Sn2Ti2S5Te3 (#6) ((001)-plane biaxial strain: -1.2%) was studied in PBE+D3(BJ), where its lattice constant a equals 6.412 Å, its lattice constant b equals 3.579 Å, its lattice constant c equals 12.23 Å, its density equals 5.184 g/cm³, its mean distance to the nearest neighbour equals 2.547 Å and its shortest distance from Ti to its first shell of neighbours equals 2.360 Å.
Within PBE+D3(BJ), PtNbS4 (#12) (pressurized to 3 GPa) is found to have a lattice constant a of 22.22 Å, a lattice constant b of 3.448 Å, a lattice constant c of 5.850 Å, a density of 6.190 g/cm³, a mean distance to the nearest neighbour of 2.346 Å and a mean distance from the Nb site to its 6 nearest neighbours of 2.469 Å.